Simulation summary

[PBEsol+DMFT at 600 K with a fixed double counting, paramagnetic] Co7Ta6 (R-3m), double counting: fixed, bands: pbesol, kelvin: 600: paramagnet's gap by DMFT = 0.0 eV, mass enhancement by DMFT = 1.29, electronic heat capacity coefficient γ by DMFT, per formula unit = 45.6 mJ/(mol K²), paramagnet's largest lasting local moment along one axis by DMFT = 0.38 μB, largest instantaneous local moment along one axis by DMFT = 1.52 μB